Crystal; System; Theory; Remark; Result
adsorbed SiHF3 on Si-terminated NbSi2(10-12); -; r2SCAN+rVV10//rev-vdW-DF2; "the same calculation in rev-vdW-DF2 missed its lab check on binding energies; some starts fell apart, so it may be short-lived"; "harmonic Gibbs free energy of adsorption at 10 Pa and 200 °C 0.84 eV; harmonic Gibbs free energy of adsorption at 10 Pa and 300 °C 1.05 eV; harmonic Gibbs free energy of adsorption at 10 Pa and 400 °C 1.26 eV"
conversion of [Sb(OH)3] to [Sb(C2H3O2)(OH)2(H2O)] by uptake of one C2H4O2 molecule in water; ligand, in any protonation state: acetate; r2SCAN-D4/SMD//B3LYP-D4 with 12 explicit outer waters; not checked against measurements, and ωB97M-V/SMD's mean absolute error on binding constants is 1.8 log units; base-10 logarithm of the equilibrium constant at 25 °C -0.2
Ne + Cs system (two neutral atoms in free space); lowest electronic state found, spin-unrestricted; scalar-relativistic r2SCAN; -; "expectation value of S² at a separation of 1.2 Å 0.75; expectation value of S² at a separation of 1.3 Å 0.75; expectation value of S² at a separation of 1.4 Å 0.75; expectation value of S² at a separation of 1.5 Å 0.75; expectation value of S² at a separation of 1.6 Å 0.75; expectation value of S² at a separation of 1.8 Å 0.75"
Si–N bond-breaking reaction between HF2⁻ and a cluster mimicking silicon nitride (Si(NH2)2F-NHSiH3) under aqueous conditions; 1 further explicit water, etchant at 1 mol/L, associative path; PBE0-D3(BJ)/SMD//B3LYP-D4; "this method missed its lab check; with so few waters the separated reactants lie too high, so the etchant seems too reactive"; "reactant-complex free energy at 25 °C, referenced to the free reactants 22.9 kJ/mol; G(TS1) − G(separated reactants) for Si–F bond formation with H transfer at 25 °C 45.9 kJ/mol; relative free energy ΔG of the adduct IM1 at 25 °C (separated reactants taken as zero) 22.5 kJ/mol; ΔG of the second intermediate vs. separated reactants (adduct, 25 °C) -11.1 kJ/mol; ΔG(isolated reactants → TS3) at 25 °C with the Si-F bond forming in TS3 43.1 kJ/mol; G(INT3, adduct) − G(separated reactants) at 25 °C -6.4 kJ/mol"